Calculated properties

Calculations on VMnSe5 in P21/m with HSE06 (remark: doubtful: it includes the strain energy of another functional's geometry) yield a ΔEf of -0.61 eV per atom. With r²SCAN, we obtain for AuSbSe in C2/m (at 2 GPa) a longest Sb bond length in the first coordination shell of 2.887 angstrom and a change in cell volume of -3.965 %. With LDA, we obtain for B2 NiGa a ΔEf of -0.40 eV per atom. When it is measured, the formation enthalpy is -91 kJ/mol (B2). With PBEsol, we obtain for Zr3Ru3GeSi2 in P-62m an average volume per atom of 15.8 Å3/atom. With r2SCAN+rVV10, we obtain for CoGeO2 in Cm (same cell size and shape as MnGeO2) a density of electronic states g(E) within roughly 0.2 eV on either side of the Fermi level of 0.926 states/eV per atom and a maximum site-projected spin moment of 2.457 Bohr magnetons. With HSE03, we obtain for Fe6CAs2 in P-31m (at 10 GPa) a density of electronic states g(E) within roughly 0.2 eV on either side of the Fermi level of 0.451 states/eV per atom, a spin polarization around the Fermi energy of -34.99 % and a maximum site-projected spin moment of 2.616 Bohr magnetons. Calculations on Sc2Se3 in Fddd (+1.5% uniaxial strain along [001]) with PBEsol yield a hole effective mass (harmonic mean over directions) of 0.308 m_e, a strain-induced change in total energy of 1.335 meV per atom and a σ (uniaxial, tension positive) of 1.327 GPa. Calculations on chalcopyrite LiInTe2 in I-42d with PBEsol (remark: without LO-TO splitting) yield a top zone-centre optical mode of 329 1/cm.